First-principles data

Compound; Symmetry; Functional; Remark; Mixing enthalpy with respect to R3m SnGe3S2Se2 and R3m SnGe3S2Te2 [meV per atom]
monoclinic Sn2Ge6S4TeSe3; No. 8; hybrid DFT (HSE06); doubtful: it includes the strain energy of another functional's geometry; 3.265
monoclinic Sn2Ge6S4Te3Se; No. 8; hybrid DFT (HSE06); doubtful: it includes the strain energy of another functional's geometry; 1.638